Simulation summary

A surface Ta atom (bonded to H and 3 N, and to O of the adsorbate; level with the adsorbate-free surface's top heavy atom) beside reacted acetic acid (split into C2H3O (on Ta), O (on Ta) and H (on Ta)) on bare θ-TaN(0001), ending in Ta (coverage 1.12 per nm²) was studied in PBEsol ΔSCF on r2SCAN+rVV10 geometries (remark: its lab check passed, but had no case like this; the surface is metastable, as it has a lower form; its calibration, in a metal, may not carry over; other products may be lower), where its core-level Ta 4f7/2 binding energy (from the Fermi level, calibrated to one measured line) equals 23.04 eV.
Within RPBE ΔSCF on r2SCAN+rVV10 geometries, a surface Ta atom (bonded to 10 Ta, and to 3 O of the adsorbate; 0.3 Å above the adsorbate-free surface's top heavy atom) beside reacted RuO4 (split into ORu (on Ta) and 3 × O (on Ta)) on clean (110) surface of tantalum (at a coverage of 0.81/nm²) (remark: its lab check passed, but had no case like this; other products may be lower) is found to have a core-level Ta 4f7/2 binding energy (from the Fermi level, calibrated to one measured line) of 23.26 eV and a core-level Ta 4f7/2 binding-energy shift (relative to the substrate's own line) of 1.70 eV.
A Ta atom (in F4Ta; bonded to 4 F, and to 3 O of the surface) of reacted TaF5 (split into F4Ta (on Hf and O) and F (on Hf)) on clean m-HfO2(-111) (at a coverage of 0.76/nm²) was studied in HSE06 ΔSCF on r2SCAN+rVV10 geometries (remark: its lab check passed, but had no case like this; its calibration, in a metal, may not carry over; other products may be lower; less sure for a transition metal in a compound), where its core-level Ta 4f7/2 binding energy (from the vacuum level of the adsorbate-free surface, calibrated to one measured line) equals 32.62 eV.